Calculated properties

When FeRu₂LaO₆ (space group R3, no. 146) ((0001) plane strained biaxially by -2.4%) is calculated with DFT-PBEsol, the DOS within ~0.2 eV of EF is 0.511 states/eV per atom, the spin polarisation in the vicinity of the Fermi level is 76.58 % and the maximum spin magnetic moment on a single atom is 3.587 μB.

When D019 Co₃W (space group P6₃/mmc, no. 194) ((10-10) plane strained biaxially by +1.6%) is calculated with MS1, the DOS within ~0.2 eV of EF is 0.519 states/eV per atom, the spin polarisation in the vicinity of the Fermi level is 18.87 % and the maximum spin magnetic moment on a single atom is 0.833 μB.

When DyIBr (space group P2₁/m, no. 11) (lattice parameters set to LaIBr values) is calculated with r2SCAN+D3(BJ), the DOS within ~0.2 eV of EF is 1.438 states/eV per atom, the spin polarisation in the vicinity of the Fermi level is -70.70 % and the maximum spin magnetic moment on a single atom is 4.172 μB.

We ran TM on Si₂Se₃ (space group P-31m, no. 162) (lattice parameters set to Si₂Te₃ values) and found that its DOS within ~0.2 eV of EF is 0.549 states/eV per atom.

When Pt₄TaCa₂Si₃ (space group P-4m2, no. 115) is calculated with rev-vdW-DF2, the DOS within ~0.2 eV of EF is 0.654 states/eV per atom.

When PtBa₄ (space group Pm-3m, no. 221) ((001) plane strained biaxially by +1.5%) is calculated with HISS, the DOS within ~0.2 eV of EF is 0.743 states/eV per atom, the total energy per atom referenced to zero strain is 2.250 meV per atom and the ⟨σ∥⟩ (tension positive) is 0.472 GPa.

When LaIrGe2 (space group Cmcm) is calculated with BEEF-vdW, the DOS within ~0.2 eV of EF is 0.534 states/eV per atom.

When Cu₅Ag₃ (space group P2/m, no. 10) ((001) plane strained biaxially by +3%) is calculated with DFT-HSE06 (remark: doubtful: the k-mesh, or the interpolation on it, may be too coarse), the DOS within ~0.2 eV of EF is 0.222 states/eV per atom.

When PdCaP (space group P6₃/mmc, no. 194) ((10-10) plane strained biaxially by -1%) is calculated with DFT-r2SCAN, the DOS within ~0.2 eV of EF is 0.582 states/eV per atom, the total energy per atom referenced to zero strain is 1.877 meV per atom and the ⟨σ∥⟩ (tension positive) is -1.450 GPa.

We ran DFT-PBEsol on C15 Cr₂Zr (space group Fd-3m, no. 227) and found that its DOS within ~0.2 eV of EF is 0.670 states/eV per atom.

We ran DFT (LDA) on IrRh₄Mo₃ (space group Cmm2, no. 35) and found that its DOS within ~0.2 eV of EF is 0.968 states/eV per atom.

We ran DFT-PBEsol on Cu₂ErMg (space group Fm-3m, no. 225) (remark: not the ground state; doubtful) and found that its DOS within ~0.2 eV of EF is 2.681 states/eV per atom and its average vF is 1.416 10⁵ m/s.

We ran DFT-r2SCAN on Pt₂Pd₂Si (space group Cmmm, no. 65) and found that its DOS within ~0.2 eV of EF is 0.483 states/eV per atom.

When Ti8Pt (space group I4/mmm) (on the lattice of Hf8Pt) is calculated with SCAN+rVV10, the DOS within ~0.2 eV of EF is 2.195 states/eV per atom.

When YTe (space group P63/mmc) is calculated with DFT-PBEsol (remark: doubtful), the DOS within ~0.2 eV of EF is 0.421 states/eV per atom.

We ran DFT-PBEsol on ZnCuO₂ (space group I4₁/amd, no. 141) and found that its DOS within ~0.2 eV of EF is 0.530 states/eV per atom, its spin polarisation in the vicinity of the Fermi level is -13.81 % and its maximum spin magnetic moment on a single atom is 0.326 μB.

We ran DFT (LDA) on fcc W and found that its DOS within ~0.2 eV of EF is 1.218 states/eV per atom and its average vF is 5.188 10⁵ m/s.

When PbRuLa (space group P4/nmm, no. 129) (lattice parameters set to LaRuGe values) is calculated with DFT-PBEsol, the DOS within ~0.2 eV of EF is 0.954 states/eV per atom.

When Nb₂Ta₄C₃ (space group P3m1, no. 156) is calculated with r2SCAN+rVV10, the DOS within ~0.2 eV of EF is 0.239 states/eV per atom.

When Ni₃Co₂Mn₂ (space group Cmmm, no. 65) is calculated with BEEF-vdW (remark: not the ground state), the DOS within ~0.2 eV of EF is 0.880 states/eV per atom, the spin polarisation in the vicinity of the Fermi level is -23.63 % and the maximum spin magnetic moment on a single atom is 3.174 μB.

We ran DFT (LDA) on Cd₃GeS₃Te (space group Amm2, no. 38) (lattice parameters set to Cd₃SnS₃Te values) and found that its DOS within ~0.2 eV of EF is 0.102 states/eV per atom.

When TmNiGe (space group P63/mmc) (on the lattice of TmAuGe) is calculated with DFT-HSE06, the DOS within ~0.2 eV of EF is 0.503 states/eV per atom, the spin polarisation in the vicinity of the Fermi level is -2.71 % and the maximum spin magnetic moment on a single atom is 1.985 μB.

When Al₅Pt₃ (space group Cmmm, no. 65) is calculated with DFT-HSE06, the DOS within ~0.2 eV of EF is 0.209 states/eV per atom.

When La3Cu2Ge4 (space group C2/m) (+1.2% uniaxial strain along [100]) is calculated with DFT-r2SCAN, the DOS within ~0.2 eV of EF is 0.428 states/eV per atom, the total energy per atom referenced to zero strain is 1.068 meV per atom and the uniaxial stress (+ tensile, − compressive) is 1.444 GPa.